Relaxed structures from a DFT study of Al(C2H5)F2 adsorbed on Al-terminated NiAl(100)

They can include metastable forms and reference structures, such as a clean host or a free molecule. Learned potentials proposed many of the starting structures, and made any amorphous part.

A slab (Al49C2F2H5Ni36), relaxed in rev-vdW-DF2 with the first 48 atoms held:
94
Lattice="10.3862 0 0 -3.9947 9.5872 0 0 0 27.5" pbc="T T F"
Al 1.997 0.4 6
Al 5.992 1.198 6
Al -0.399 1.997 6
Al 3.595 2.796 6
Al 7.59 3.595 6
Al 1.198 4.394 6
Al 5.193 5.193 6
Al -1.198 5.992 6
Al 2.796 6.791 6
Al 6.791 7.59 6
Al 0.399 8.389 6
Al 4.394 9.188 6
Ni 0 0 7.44
Ni 3.995 0.799 7.44
Ni 7.989 1.598 7.44
Ni 1.598 2.397 7.44
Ni 5.593 3.196 7.44
Ni -0.799 3.995 7.44
Ni 3.196 4.794 7.44
Ni 7.19 5.593 7.44
Ni 0.799 6.392 7.44
Ni 4.794 7.19 7.44
Ni -1.598 7.989 7.44
Ni 2.397 8.788 7.44
Al 1.997 0.4 8.881
Al 5.992 1.198 8.881
Al -0.399 1.997 8.881
Al 3.595 2.796 8.881
Al 7.59 3.595 8.881
Al 1.198 4.394 8.881
Al 5.193 5.193 8.881
Al -1.198 5.992 8.881
Al 2.796 6.791 8.881
Al 6.791 7.59 8.881
Al 0.399 8.389 8.881
Al 4.394 9.188 8.881
Ni 0 0 10.321
Ni 3.995 0.799 10.321
Ni 7.989 1.598 10.321
Ni 1.598 2.397 10.321
Ni 5.593 3.196 10.321
Ni -0.799 3.995 10.321
Ni 3.196 4.794 10.321
Ni 7.19 5.593 10.321
Ni 0.799 6.392 10.321
Ni 4.794 7.19 10.321
Ni -1.598 7.989 10.321
Ni 2.397 8.788 10.321
Al 7.596 3.589 11.74
Al 5.184 5.197 11.74
Al 1.997 0.422 11.768
Al 5.98 1.178 11.771
Al -0.391 1.99 11.778
Al 3.581 2.777 11.771
Al 1.198 4.395 11.783
Al -1.192 5.999 11.77
Al 2.788 6.797 11.779
Al 6.795 7.599 11.77
Al 0.421 8.397 11.769
Al 4.394 9.187 11.784
Ni 7.181 5.579 13.14
Ni 7.957 1.624 13.2
Ni 5.593 3.197 13.167
Ni -0.812 3.997 13.236
Ni 3.231 4.775 13.199
Ni 4.804 7.181 13.242
Ni -1.564 8.04 13.203
Ni 3.979 0.775 13.333
Ni 1.58 2.421 13.345
Ni 0.747 6.408 13.292
Ni 2.425 8.781 13.348
Ni -3.96 9.545 13.29
Al 1.965 0.435 14.633
Al 6.002 1.247 14.61
Al -0.466 2.003 14.593
Al 3.636 2.825 14.608
Al 7.559 3.618 14.603
Al 1.198 4.432 14.629
Al 5.224 5.172 14.602
Al 2.827 6.732 14.595
Al 0.441 8.372 14.634
Al 4.429 9.204 14.63
Al -1.293 5.966 14.654
Al 6.807 7.493 14.661
F 1.963 0.053 16.424
F 0.076 8.219 16.423
Al -1.735 7.808 16.774
C -1.885 7.581 18.716
H -1.486 6.587 18.984
H -2.957 7.548 18.978
H 2.423 0.093 19.281
H -0.091 8.711 19.293
C -1.168 8.684 19.514
H -1.273 8.536 20.601

A slab (Al49C2F2H5Ni36), relaxed in rev-vdW-DF2 with the first 48 atoms held:
94
Lattice="10.3862 0 0 -3.9947 9.5872 0 0 0 27.5" pbc="T T F"
Al 1.997 0.4 6
Al 5.992 1.198 6
Al -0.399 1.997 6
Al 3.595 2.796 6
Al 7.59 3.595 6
Al 1.198 4.394 6
Al 5.193 5.193 6
Al -1.198 5.992 6
Al 2.796 6.791 6
Al 6.791 7.59 6
Al 0.399 8.389 6
Al 4.394 9.188 6
Ni 0 0 7.44
Ni 3.995 0.799 7.44
Ni 7.989 1.598 7.44
Ni 1.598 2.397 7.44
Ni 5.593 3.196 7.44
Ni -0.799 3.995 7.44
Ni 3.196 4.794 7.44
Ni 7.19 5.593 7.44
Ni 0.799 6.392 7.44
Ni 4.794 7.19 7.44
Ni -1.598 7.989 7.44
Ni 2.397 8.788 7.44
Al 1.997 0.4 8.881
Al 5.992 1.198 8.881
Al -0.399 1.997 8.881
Al 3.595 2.796 8.881
Al 7.59 3.595 8.881
Al 1.198 4.394 8.881
Al 5.193 5.193 8.881
Al -1.198 5.992 8.881
Al 2.796 6.791 8.881
Al 6.791 7.59 8.881
Al 0.399 8.389 8.881
Al 4.394 9.188 8.881
Ni 0 0 10.321
Ni 3.995 0.799 10.321
Ni 7.989 1.598 10.321
Ni 1.598 2.397 10.321
Ni 5.593 3.196 10.321
Ni -0.799 3.995 10.321
Ni 3.196 4.794 10.321
Ni 7.19 5.593 10.321
Ni 0.799 6.392 10.321
Ni 4.794 7.19 10.321
Ni -1.598 7.989 10.321
Ni 2.397 8.788 10.321
Al -0.393 1.991 11.74
Al 7.581 3.599 11.74
Al 2.006 0.393 11.778
Al 5.978 1.179 11.771
Al 3.595 2.797 11.783
Al 1.205 4.401 11.77
Al 5.184 5.198 11.778
Al -1.194 6.001 11.77
Al 2.818 6.799 11.769
Al 6.792 7.589 11.783
Al 0.399 8.412 11.769
Al 4.382 9.167 11.771
Ni -0.808 3.981 13.14
Ni 10.354 0.026 13.199
Ni 7.99 1.599 13.167
Ni 1.585 2.4 13.238
Ni 5.629 3.176 13.199
Ni 7.199 5.582 13.239
Ni 0.832 6.442 13.203
Ni 3.977 0.823 13.347
Ni 3.144 4.81 13.29
Ni 4.822 7.183 13.348
Ni -1.563 7.947 13.291
Ni 2.381 8.764 13.334
Al 1.931 0.405 14.594
Al 6.033 1.227 14.609
Al -0.43 2.019 14.602
Al 3.596 2.835 14.629
Al 7.622 3.575 14.603
Al 5.224 5.134 14.594
Al 2.839 6.774 14.634
Al 6.826 7.605 14.629
Al 0.367 8.422 14.634
Al 4.404 9.236 14.609
Al 1.104 4.369 14.655
Al -1.184 5.895 14.658
F 2.478 6.621 16.423
F 0.366 8.034 16.424
Al 0.669 6.202 16.773
C 0.519 5.968 18.714
H 0.882 4.957 18.969
H -0.553 5.97 18.98
H 2.355 7.027 19.29
H 0.908 8.048 19.302
C 1.279 7.035 19.52
H 1.176 6.877 20.606

A slab (Al49C2F2H5Ni36), relaxed in rev-vdW-DF2 with the first 48 atoms held:
94
Lattice="10.3862 0 0 -3.9947 9.5872 0 0 0 27.5" pbc="T T F"
Al 1.997 0.4 6
Al 5.992 1.198 6
Al -0.399 1.997 6
Al 3.595 2.796 6
Al 7.59 3.595 6
Al 1.198 4.394 6
Al 5.193 5.193 6
Al -1.198 5.992 6
Al 2.796 6.791 6
Al 6.791 7.59 6
Al 0.399 8.389 6
Al 4.394 9.188 6
Ni 0 0 7.44
Ni 3.995 0.799 7.44
Ni 7.989 1.598 7.44
Ni 1.598 2.397 7.44
Ni 5.593 3.196 7.44
Ni -0.799 3.995 7.44
Ni 3.196 4.794 7.44
Ni 7.19 5.593 7.44
Ni 0.799 6.392 7.44
Ni 4.794 7.19 7.44
Ni -1.598 7.989 7.44
Ni 2.397 8.788 7.44
Al 1.997 0.4 8.881
Al 5.992 1.198 8.881
Al -0.399 1.997 8.881
Al 3.595 2.796 8.881
Al 7.59 3.595 8.881
Al 1.198 4.394 8.881
Al 5.193 5.193 8.881
Al -1.198 5.992 8.881
Al 2.796 6.791 8.881
Al 6.791 7.59 8.881
Al 0.399 8.389 8.881
Al 4.394 9.188 8.881
Ni 0 0 10.321
Ni 3.995 0.799 10.321
Ni 7.989 1.598 10.321
Ni 1.598 2.397 10.321
Ni 5.593 3.196 10.321
Ni -0.799 3.995 10.321
Ni 3.196 4.794 10.321
Ni 7.19 5.593 10.321
Ni 0.799 6.392 10.321
Ni 4.794 7.19 10.321
Ni -1.598 7.989 10.321
Ni 2.397 8.788 10.321
Al 1.982 0.416 11.763
Al 5.978 1.184 11.764
Al -0.402 1.991 11.787
Al 3.589 2.775 11.763
Al 7.599 3.614 11.765
Al 1.207 4.37 11.763
Al 5.211 5.207 11.764
Al -1.2 5.998 11.772
Al 2.822 6.793 11.763
Al 6.769 7.597 11.764
Al 0.394 8.388 11.771
Al 4.399 9.193 11.787
Ni 0.824 6.375 13.149
Ni 7.927 1.638 13.236
Ni 5.605 3.187 13.184
Ni -0.785 4.008 13.249
Ni 3.228 4.773 13.182
Ni -1.648 8.022 13.203
Ni 2.392 8.771 13.247
Ni 3.967 0.741 13.277
Ni 1.591 2.406 13.324
Ni 7.235 5.642 13.28
Ni 4.783 7.192 13.325
Ni -3.972 9.571 13.335
Al 2.01 0.44 14.633
Al 5.948 1.19 14.61
Al -0.454 2.011 14.61
Al 3.637 2.812 14.585
Al 7.58 3.637 14.609
Al 1.232 4.423 14.625
Al 5.195 5.148 14.585
Al 2.782 6.749 14.624
Al 6.758 7.562 14.637
Al 4.36 9.233 14.612
Al -1.101 6.006 14.661
Al 0.425 8.296 14.656
F 2.168 0.08 16.423
F 7.148 7.557 16.435
Al -1.411 7.857 16.764
H 1.154 7.578 18.541
C -1.034 7.709 18.681
H 0.554 9.226 18.774
H -1.187 6.662 18.994
C 0.383 8.175 19.054
H -1.792 8.304 19.222
H 0.573 8.092 20.136

A slab (Al49C2F2H5Ni36), relaxed in rev-vdW-DF2 with the first 48 atoms held:
94
Lattice="10.3862 0 0 -3.9947 9.5872 0 0 0 27.5" pbc="T T F"
Al 1.997 0.4 6
Al 5.992 1.198 6
Al -0.399 1.997 6
Al 3.595 2.796 6
Al 7.59 3.595 6
Al 1.198 4.394 6
Al 5.193 5.193 6
Al -1.198 5.992 6
Al 2.796 6.791 6
Al 6.791 7.59 6
Al 0.399 8.389 6
Al 4.394 9.188 6
Ni 0 0 7.44
Ni 3.995 0.799 7.44
Ni 7.989 1.598 7.44
Ni 1.598 2.397 7.44
Ni 5.593 3.196 7.44
Ni -0.799 3.995 7.44
Ni 3.196 4.794 7.44
Ni 7.19 5.593 7.44
Ni 0.799 6.392 7.44
Ni 4.794 7.19 7.44
Ni -1.598 7.989 7.44
Ni 2.397 8.788 7.44
Al 1.997 0.4 8.881
Al 5.992 1.198 8.881
Al -0.399 1.997 8.881
Al 3.595 2.796 8.881
Al 7.59 3.595 8.881
Al 1.198 4.394 8.881
Al 5.193 5.193 8.881
Al -1.198 5.992 8.881
Al 2.796 6.791 8.881
Al 6.791 7.59 8.881
Al 0.399 8.389 8.881
Al 4.394 9.188 8.881
Ni 0 0 10.321
Ni 3.995 0.799 10.321
Ni 7.989 1.598 10.321
Ni 1.598 2.397 10.321
Ni 5.593 3.196 10.321
Ni -0.799 3.995 10.321
Ni 3.196 4.794 10.321
Ni 7.19 5.593 10.321
Ni 0.799 6.392 10.321
Ni 4.794 7.19 10.321
Ni -1.598 7.989 10.321
Ni 2.397 8.788 10.321
Al 2.789 6.808 11.75
Al 2.018 0.418 11.797
Al 5.99 1.195 11.768
Al -0.385 1.989 11.774
Al 3.579 2.782 11.795
Al 7.587 3.59 11.784
Al 1.188 4.376 11.768
Al 5.186 5.167 11.753
Al -1.198 5.986 11.754
Al 6.794 7.61 11.767
Al 0.399 8.412 11.768
Al 4.402 9.188 11.756
Ni 7.997 1.596 13.246
Ni -0.81 3.963 13.248
Ni 3.155 4.821 13.2
Ni 7.177 5.613 13.211
Ni 0.801 6.405 13.174
Ni 4.792 7.136 13.164
Ni -1.588 7.971 13.211
Ni 0.047 0.038 13.32
Ni 5.594 3.161 13.264
Ni 2.382 8.816 13.29
Ni 4.072 0.813 13.358
Ni 1.552 2.4 13.372
Al 4.427 9.095 14.505
Al 2.058 0.37 14.633
Al 3.581 2.854 14.622
Al 1.174 4.455 14.611
Al 5.158 5.193 14.596
Al -1.183 5.992 14.592
Al 2.793 6.797 14.604
Al 6.79 7.57 14.611
Al 0.389 8.342 14.615
Al 6.068 1.212 14.689
Al -0.458 1.994 14.688
Al 7.559 3.725 14.666
F 6.521 1.257 16.5
F 9.482 1.869 16.489
Al 7.785 2.598 16.92
C 7.814 2.827 18.864
H -1.701 4.845 18.886
H -0.503 3.549 19.029
H 6.809 3.129 19.206
H 8.006 1.843 19.33
C -1.52 3.851 19.325
H -1.516 3.976 20.419

A slab (Al49C2F2H5Ni36), relaxed in rev-vdW-DF2 with the first 48 atoms held:
94
Lattice="10.3862 0 0 -3.9947 9.5872 0 0 0 27.5" pbc="T T F"
Al 1.997 0.4 6
Al 5.992 1.198 6
Al -0.399 1.997 6
Al 3.595 2.796 6
Al 7.59 3.595 6
Al 1.198 4.394 6
Al 5.193 5.193 6
Al -1.198 5.992 6
Al 2.796 6.791 6
Al 6.791 7.59 6
Al 0.399 8.389 6
Al 4.394 9.188 6
Ni 0 0 7.44
Ni 3.995 0.799 7.44
Ni 7.989 1.598 7.44
Ni 1.598 2.397 7.44
Ni 5.593 3.196 7.44
Ni -0.799 3.995 7.44
Ni 3.196 4.794 7.44
Ni 7.19 5.593 7.44
Ni 0.799 6.392 7.44
Ni 4.794 7.19 7.44
Ni -1.598 7.989 7.44
Ni 2.397 8.788 7.44
Al 1.997 0.4 8.881
Al 5.992 1.198 8.881
Al -0.399 1.997 8.881
Al 3.595 2.796 8.881
Al 7.59 3.595 8.881
Al 1.198 4.394 8.881
Al 5.193 5.193 8.881
Al -1.198 5.992 8.881
Al 2.796 6.791 8.881
Al 6.791 7.59 8.881
Al 0.399 8.389 8.881
Al 4.394 9.188 8.881
Ni 0 0 10.321
Ni 3.995 0.799 10.321
Ni 7.989 1.598 10.321
Ni 1.598 2.397 10.321
Ni 5.593 3.196 10.321
Ni -0.799 3.995 10.321
Ni 3.196 4.794 10.321
Ni 7.19 5.593 10.321
Ni 0.799 6.392 10.321
Ni 4.794 7.19 10.321
Ni -1.598 7.989 10.321
Ni 2.397 8.788 10.321
Al 7.597 3.589 11.74
Al 5.184 5.197 11.74
Al 1.997 0.422 11.768
Al 5.98 1.178 11.771
Al -0.391 1.991 11.778
Al 3.581 2.777 11.771
Al 1.197 4.395 11.783
Al -1.192 5.999 11.77
Al 2.787 6.796 11.778
Al 6.795 7.598 11.77
Al 0.421 8.397 11.769
Al 4.395 9.187 11.783
Ni 7.181 5.579 13.14
Ni 7.958 1.624 13.199
Ni 5.593 3.197 13.167
Ni -0.812 3.999 13.239
Ni 3.232 4.774 13.199
Ni 4.802 7.18 13.239
Ni -1.564 8.04 13.202
Ni 3.979 0.775 13.333
Ni 1.58 2.421 13.346
Ni 0.746 6.408 13.291
Ni 2.426 8.781 13.347
Ni -3.96 9.545 13.29
Al 1.965 0.433 14.633
Al 6.003 1.247 14.609
Al -0.466 2.003 14.594
Al 3.636 2.825 14.609
Al 7.559 3.617 14.603
Al 1.199 4.433 14.63
Al 5.225 5.173 14.603
Al 2.827 6.732 14.594
Al 0.442 8.373 14.634
Al 4.429 9.203 14.63
Al -1.294 5.968 14.657
Al 6.805 7.493 14.656
F 1.961 0.043 16.422
F 0.082 8.223 16.424
Al -1.725 7.8 16.774
C -1.881 7.575 18.715
H -1.457 6.591 18.984
H -2.953 7.512 18.973
H 2.364 0.094 19.284
H -0.121 8.756 19.294
C -1.198 8.696 19.516
H -1.298 8.543 20.602
